Computed values

formula	symmetry	theory	remark	energy of mixing from TiO2 and GeO2 in the P63/mmc structure [meV/atom]
hexagonal TiGeO<sub>4</sub>	P6<sub>3</sub>mc	PET-MAD-S 1.6 (machine-learned potential)	doubtful: the cell and its end members may not have kept one structure	-55.64